First-principles data

r2SCAN+rVV10 predicts that the reaction GeH3SiH3(g) → GeH3* + SiH3* (dissociative adsorption) at the two atoms of one dimer (bare Ge and bare Ge) on otherwise H-covered Ge(001)-2×1 (2.56 nm² cell) (remark: not checked against measurements) has an adsorption energy before reaction (negative if bound) of -0.54 eV and a reaction energy relative to the separated reactants of -2.13 eV.